When orthorhombic Sc4PAsBi2 [No. 74] (C2/m order with 46% unlike pairs) is calculated with PET-MAD-S 1.6 (machine-learned potential), the formation energy is -1.2 eV atom⁻¹.

We ran HSE on rhombohedral B2AsBi [No. 160] (+2% uniaxial strain along [11-20]) and found that its computed smallest direct gap is 0.634 eV.

We ran HSEsol on YAu2Sn2 [P4/nmm] and found that its density of states within about 0.2 eV of the Fermi energy is 0.238 states/eV per atom.

We ran PBEsol+SOC on monoclinic MgVO2 [No. 12] and found that its highest spin moment of any atom is 2.160 μB and its maximum absolute local orbital moment is 0.026 μB.

When rhombohedral Bi3SbS2Te4 [No. 160] is calculated with HSE06+D3, the computed E_gap is 1.0 eV.

We ran r²SCAN on Pb3Zn3S4Te2 [P3m1] and found that its cell volume per atom is 29 A^3/atom.

We ran r2SCAN+rVV10 on triclinic CoPtSe4 [No. 1] and found that its crystal density is 8.272 g/cm3, its mean distance to the closest neighbouring atom is 2.397 angstrom, its unit-cell edge length a is 8.033 angstrom, its b-axis length is 8.052 angstrom and its lattice parameter c is 8.819 angstrom.

When orthorhombic Cr5Si [No. 65] is calculated with SevenNet-l3i5 (machine-learned potential), the cell volume per atom is 12 A^3/atom.

We ran GGA-PBEsol on Pb2CdS2Se [C2] and found that its cell volume per atom is 25 A^3/atom.

We ran PET-OMAD-S (machine-learned potential) on Pd6CdSb [P4/mmm] and found that its cell volume per atom is 16 A^3/atom.

When rhombohedral SiCl3 [No. 148] (-0.8% biaxial strain in the (0001) plane) is calculated with optB88-vdW, the computed smallest direct gap is 4.916 eV.

We ran mBJ on orthorhombic ordered Sc0.875Al0.125N [No. 44] (at 8 GPa) and found that its directionally averaged hole effective mass (harmonic mean) is 0.416 m_0.